Calculated properties

With r²SCAN ΔSCF on r²SCAN+rVV10 geometries, we obtain for a surface Ge atom (bonded to 4 Ge, and to Ti of the adsorbate; 1.7 Å below the adsorbate-free surface's top heavy atom) beside the adsorbed product of the step TiCl4 → TiCl3* + Cl* on bare Ge(100), with buckled dimers (p(2×2)) (coverage 0.78 per nm²) (remark: its lab check passed, but had no case like this; a 3p hole stands in for the 3d one; the product may have lower forms) a Ge 3d5/2 binding energy (referenced to the vacuum level of the adsorbate-free surface, calibrated to one measured line) of 33.79 eV, a XPS chemical shift of Ge 3d5/2 from the substrate component of -0.01 eV, a Ge 3d5/2 XPS shift due to initial-state effects, measured from the substrate's own peak of 0.02 eV and a Ge 3d5/2 XPS shift due to final-state effects, measured from the substrate's own peak of -0.03 eV.